Within r²SCAN, the (10-10) surface of Sc2Hf3N4 in P-3m1 (8.3 Å film) is found to have an E_surf of 2.81 J m-2.
Mg2Pd5Al in Pbam was studied in PET-OMat-S (machine-learned potential), where its atomic volume equals 15.3 Å³/atom.
The Vac_Te (q = 0) defect (site 1 of 3) in monoclinic TaW₃S₅Te₃ in Pm, No. 6 (24-atom cell, from the pure elements) was studied in r2SCAN+SOC (remark: doubtful: it includes the strain energy of another functional's geometry), where its ΔEf equals 2.17 eV.
Within r²SCAN, the Vac_As (q = 0) defect in hexagonal SrRh₆SiAs₃ in P-6m2, No. 187 (33-atom cell, from the pure elements) is found to have a ΔEf of 2.69 eV.